Calculations on CdTe3Zn2 (C222_1) with bond-order (force field) yield a lowest zone-centre optic mode frequency (negative when imaginary) of 61.98 cm⁻¹. With DFT (PBEsol), we obtain for rock-salt CaTe (Fm-3m) (+1% uniaxial strain along [001]) a lowest zone-centre optic mode frequency (negative when imaginary) of 149.9 cm⁻¹. Calculations on Hg2STe2Zn (P3m1) with DFT (PBEsol) yield a lowest zone-centre optic mode frequency (negative when imaginary) of 18.29 cm⁻¹. Calculations on WMoO6 (P4mm) (-2.4% biaxial strain in the (001) plane) with DFT (PBEsol) (remark: doubtful) yield a lowest zone-centre optic mode frequency (negative when imaginary) of -495.1 cm⁻¹. Calculations on GaHgSb2Zn (P2/m) with PET-OMAD-S (machine-learned potential) yield a lowest zone-centre optic mode frequency (negative when imaginary) of -26.26 cm⁻¹. With DFT-LDA, we obtain for CaGaGeH (P3m1) (+2% biaxial strain in the (0001) plane, other dimensions held) a lowest zone-centre optic mode frequency (negative when imaginary) of 141.4 cm⁻¹. Calculations on alpha-AlLiO2 (R-3m) (-1.5% uniaxial strain along [0001]) with DFT (PBE) yield a lowest zone-centre optic mode frequency (negative when imaginary) of 253.4 cm⁻¹ and a direction-averaged optical dielectric constant of 3.103. Calculations on Al4AsPSb2 (Cm) (-1% biaxial strain in the (100) plane) with MACE-MPA-0+D3(BJ) (machine-learned potential) yield a lowest zone-centre optic mode frequency (negative when imaginary) of 65.71 cm⁻¹. With PET-OMAD-S (machine-learned potential), we obtain for Sn2Ge5Si5 (P1) a lowest zone-centre optic mode frequency (negative when imaginary) of 40.12 cm⁻¹. With PET-OMAD-S (machine-learned potential), we obtain for Al2In (I4/mmm) a lowest zone-centre optic mode frequency (negative when imaginary) of 35.33 cm⁻¹. With PET-MAD-S 1.6 (machine-learned potential), we obtain for SnSi4C5 (R3m) a lowest zone-centre optic mode frequency (negative when imaginary) of 102.9 cm⁻¹. With DFT (PBE), we obtain for Mg4SeTe3 (P3m1) (+0.5% biaxial strain in the (0001) plane) a lowest zone-centre optic mode frequency (negative when imaginary) of 31.75 cm⁻¹, a direction-averaged optical dielectric constant of 5.336 and a zero-frequency electronic refractive index (directional average) of 2.310. Calculations on a nanosheet of MoReS4 with PET-OMAD-S (machine-learned potential) yield a lowest zone-centre optic mode frequency (negative when imaginary) of 106.9 cm⁻¹. With DFT (PBE), we obtain for cubic perovskite BaO3Zr (at 5 GPa) a lowest zone-centre optic mode frequency (negative when imaginary) of 100.8 cm⁻¹. With DFT (PBEsol), we obtain for 2H-GaSb (-1% uniaxial strain along [11-20]) a lowest zone-centre optic mode frequency (negative when imaginary) of 36.74 cm⁻¹. With DFT (PBEsol), we obtain for ordered W0.5Mo0.5N (Pmm2) a lowest zone-centre optic mode frequency (negative when imaginary) of 108.8 cm⁻¹.